Simulation summary

Within r2SCAN+rVV10, SiClF3 (P21, No. 4) is found to have a density of 2.33 g/cm³, an energy above competing phases of 6 meV/atom and a cohesive energy of 4.65 eV/atom.